At the r2SCAN+rVV10 level, Zn2PI (110) (Pna21, #33) shows a surface formation energy of 0.5 J m-2.

At the r2SCAN+rVV10 level, the (11-1) surface of Ba7Bi2Te4 (P1) shows a surface formation energy of 0.5 J m-2.

At the r2SCAN meta-GGA level, Ni4GeAs (101) (P21/m, #11) (non-spin-polarized) shows a surface formation energy of 1.1 J m-2.

According to r2SCAN meta-GGA, Ca6SnO8 (100) (Fm-3m, #225) has a surface formation energy of 0.8 J m-2.

At the r2SCAN+D4 level, HfH2TeO6 (11-1) (P1, #1) (remark: may be polar) shows a surface formation energy of 1.2 J m-2.

At the r2SCAN meta-GGA level, La5Al3Ge3O18 (01-1) (P-1, #2) shows a surface formation energy of 1.4 J m-2.

At the r2SCAN+rVV10 level, CsIn2GaTh3Te3 (001) (Immm, #71) (a different cut) shows a surface formation energy of 0.4 J m-2.

At the r2SCAN meta-GGA level, the (331) surface of TiTc2Si (Fm-3m) shows a surface formation energy of 2.5 J m-2.

At the r2SCAN+U level, the (010) surface of CuAl2O4 (Imma) shows a surface formation energy of 1.1 J m-2.

According to r2SCAN meta-GGA, hP12-WB2 (10-12) has a surface formation energy of 2.4 J m-2.

At the r2SCAN meta-GGA level, ZnGa6ON6 (21-30) (P63, #173) shows a surface formation energy of 1.7 J m-2.

At the r2SCAN meta-GGA level, CoPt (101) (P4/nmm, #129) (remark: perhaps lowered by a distortion) shows a surface formation energy of 2.0 J m-2.

According to r2SCAN meta-GGA, Al2Si2O7 (10-2) (P21/c, #14) has a surface formation energy of 1.5 J m-2.

According to r2SCAN meta-GGA, Nd2Ni2In (013) (Immm, #71) (non-spin-polarized) has a surface formation energy of 1.2 J m-2.

At the r2SCAN meta-GGA level, La7BiTi8Sb8O48 (10-11) (P312, #149) shows a surface formation energy of 1.0 J m-2.

At the r2SCAN+rVV10 level, CrMnSi2 (010) (P21, #4) shows a surface formation energy of 2.2 J m-2.

At the r2SCAN+rVV10 level, the (12-32) surface of BaThO3 (R3c) shows a surface formation energy of 1.2 J m-2.

At the r2SCAN meta-GGA level, PaCuSi (0001) (P63/mmc, #194) shows a surface formation energy of 2.1 J m-2.

At the r2SCAN+rVV10 level, the (010) surface of Cs3Ba2Nb2O8 (Cmcm) shows a surface formation energy of 0.1 J m-2.

According to r2SCAN meta-GGA, MgS (110) (P4mm, #99) has a surface formation energy of 0.5 J m-2.

According to r2SCAN+rVV10, Hg5Cd12GeSe6S12 (111) (Cm, #8) has a surface formation energy of 0.4 J m-2.

According to r2SCAN meta-GGA, CaRh3Si2 (121) (Imma, #74) has a surface formation energy of 1.9 J m-2.

At the r2SCAN meta-GGA level, Sr2MnFe3As4 (113) (P42/mcm, #132) shows a surface formation energy of 0.7 J m-2.

According to r2SCAN meta-GGA, Ba2Ca3B2C3N4 (111) (Fmmm, #69) (remark: may be polar) has a surface formation energy of 1.1 J m-2.

At the r2SCAN meta-GGA level, the (101) surface of Os2Ga5Si (Pc) shows a surface formation energy of 1.2 J m-2.

According to r2SCAN meta-GGA, KAlAs4 (001) (Pnma, #62) (remark: may be polar) has a surface formation energy of 0.6 J m-2.

According to r2SCAN+rVV10, Li2CdSiTe4 (230) (Pmn21, #31) has a surface formation energy of 0.3 J m-2.

At the r2SCAN+rVV10 level, Li2H4TeO6 (1-10) (P1, #1) (remark: may be polar) shows a surface formation energy of 0.7 J m-2.

At the r2SCAN meta-GGA level, MgRhGa2 (110) (Cmcm, #63) shows a surface formation energy of 1.2 J m-2.

According to r2SCAN meta-GGA, BaY2F8 (100) (C2/m, #12) has a surface formation energy of 0.6 J m-2.

According to r2SCAN meta-GGA, the (01-12) surface of RhPd5 (P-3m1) has a surface formation energy of 1.6 J m-2.

At the RPBE level, CoPd7 (001) (I4/mmm, #139) shows a surface formation energy of 1.2 J m-2.